{"compound": "(101)-oriented alpha-cristobalite SiO₂ with a silanol number of 4.9 OH/nm2 (all single silanols)", "system": "reaction O-H* + ZrCp(NMe2)3 → O-Zr(NMe2)3* + CpH (first ligand exchange), simulation box cross-sectional area: 1.63 nm2", "method": "HSE06-D3(BJ)//r²SCAN+rVV10", "remark": "not checked against measurements; other bonds change too", "energy of the separated products relative to the separated reactants [eV]": -2.07, "energy of the adsorbed products relative to the separated reactants, prior to desorption [eV]": -1.57}
{"compound": "dissociation of adsorbed CHCHCH into adsorbed CHCHC and H on Rh(100)", "method": "RPBE//rev-vdW-DF2", "remark": "not checked against measurements", "energy change of the surface reaction, each species adsorbed on its own [eV]": 0.33}
{"compound": "fluorinated α-Al₂O₃(0001) with 15.3 F/nm²", "system": "ligand transfer F* + GaCl3 → Cl* + GaFCl2, which hands Cl to a top Al atom (originally bonded to 3 O and 3 F), periodic surface cell, 1.37 nm² in area", "method": "RPBE//r²SCAN+rVV10", "remark": "not checked against measurements; a surface atom is also pulled from its site; the product has a lower form", "net reaction energy including product desorption, relative to the separated reactants [eV]": 2.29, "reaction energy of the product desorption step [eV]": 0.30}
{"compound": "reaction acac* → CH3CCHC(CH3)O* + O* on Al/Cu-terminated η2-CuAl(001) (axes b < c < a)", "system": "acac: acetylacetonate", "method": "rev-vdW-DF2", "remark": "not checked against measurements", "energy change of the surface reaction, each species adsorbed on its own [eV]": -0.55}
{"compound": "RuAl(110) with 4.0 Cl per nm² on its terrace", "system": "etch step *RuCl2 + *Cl → RuCl3(g) (the Ru is an adatom, and takes Cl from the terrace), periodic surface cell, 1.00 nm² in area", "method": "RPBE//r²SCAN+rVV10", "remark": "not checked against measurements; its electronic state is in doubt; r2SCAN+rVV10's magnetism here may be an artefact", "ΔE_rxn (to adsorbed products) [eV]": 0.75, "energy change to the adsorbed product in its lowest-energy binding mode found [eV]": 0.45}
{"compound": "the reaction Hf(NH2)Br3* → Hf(NH)Br3* + H* on Hf/N-terminated HfN(100)", "method": "RPBE//rev-vdW-DF2", "remark": "this method puts whole depositions too far uphill", "energy change of the surface reaction, each species adsorbed on its own [eV]": -0.39}
{"compound": "CH₂CHC* + O* → CHCHC* + OH* on Pt(111)", "method": "r²SCAN+rVV10//rev-vdW-DF2", "remark": "not checked against measurements", "energy change of the surface reaction, each species adsorbed on its own [eV]": 0.38}
{"compound": "the reaction CH3N(CH)CH3* → N(CH3)2* + CH* on Al/Cu-terminated θ-CuAl2(101)", "method": "RPBE//rev-vdW-DF2", "remark": "not checked against measurements", "energy change of the surface reaction, each species adsorbed on its own [eV]": -0.52}
{"compound": "amorphous HfSiO4", "system": "reaction Si-O + H2S → Si-SH + H-O of one molecule with one Si-O bond, at one 1.63 Å bond picked for a low transition state, with the attacked Si bonded to 4 O, and the leaving O to 1 Si and 1 Hf at an angle of 121° to the bond", "method": "r²SCAN on r²SCAN+rVV10 geometries", "remark": "the same calculation in r2SCAN+rVV10 missed its lab check on reaction energies; a learned potential made the glass; other bonds change too; the search is unsure in glasses with a metal", "product-state energy with the free molecule plus empty glass as the zero of energy (negative = more stable) [eV]": 0.63}
{"compound": "reaction Ru(chd)* → Ru(cyclo[CH2CHCHCHCHCH])* + H* on Ru(10-15) precovered with 13.3 O per nm²", "system": "1.35 nm² cell, chd: 1,3-cyclohexadiene", "method": "r²SCAN+rVV10//rev-vdW-DF2", "remark": "this method puts whole depositions too far uphill; the layer rearranges into a higher form than its reference, and a lower one may exist; the search may have missed a lower arrangement of the layer", "energy change of the surface reaction, each species adsorbed on its own [eV]": 0.56}
{"compound": "reaction cyclo[CH(Si)CHCHCHCH]* → (Cp)* + Si* on Si/Ti-terminated Ti5Si3(0001)", "method": "r²SCAN+rVV10//rev-vdW-DF2", "remark": "not checked against measurements; run without spin, with rev-vdW-DF2's change with spin added; the program warned about an electronic state", "energy change of the surface reaction, each species adsorbed on its own [eV]": -1.19}
{"compound": "Si(100)(2×1) with two H atoms per dimer (one on each Si)", "system": "etch step (*Si)2(*SiH)CH + F2(g) → (*Si)(*SiH)CHF + *SiF (F2 breaking the C-Si back bond; C in place of the reacting Si atom), simulation box with 1.18 nm² in-plane area", "method": "rev-vdW-DF2//r²SCAN+rVV10", "remark": "not checked against measurements", "E_rxn (product minus isolated reactants) [eV]": -4.68, "ΔE_rxn (separated reactants → product, best site found) [eV]": -4.92}
{"compound": "H loss from cyclo[CH(O)CHCHCH₂CHCH]* to the surface, giving cyclo[CH(O)CHCHCHCHCH]* + H*, on Ir(100)", "method": "r²SCAN+rVV10//rev-vdW-DF2", "remark": "not checked against measurements", "energy change of the surface reaction, each species adsorbed on its own [eV]": -0.42}
{"compound": "elementary step HCOOH* → HCO* + OH* over Mo(110) in the presence of 7.1 preadsorbed CO species per nm²", "system": "slab area 1.12 × 10⁻¹⁴ cm² per cell", "method": "rev-vdW-DF2", "remark": "not checked against measurements; the layer rearranges into a higher form than its reference, and a lower one may exist", "energy change of the surface reaction, each species adsorbed on its own [eV]": -1.29}
{"compound": "Si₂Cl₆(ads) → SiCl₂SiCl₃(ads) + Cl(ads) on TiSi₂(111) (C54 phase, Si termination, Si precoverage 8.8 nm⁻²)", "system": "slab area 1.36 × 10⁻¹⁴ cm² per cell", "method": "optB88-vdW//rev-vdW-DF2", "remark": "not checked against measurements", "energy change of the surface reaction, each species adsorbed on its own [eV]": -0.59}
{"compound": "reaction Hf(CH3)2Cp2* → Hf(cyclo[CCHCHCHCH])(CH3)2(Cp)* + H* on Si-terminated HfSi(210) (axes b < c < a)", "method": "RPBE//rev-vdW-DF2", "remark": "this method puts whole depositions too far uphill; an adsorbate's ring lies on the surface, and has nearly left its metal", "energy change of the surface reaction, each species adsorbed on its own [eV]": 0.71}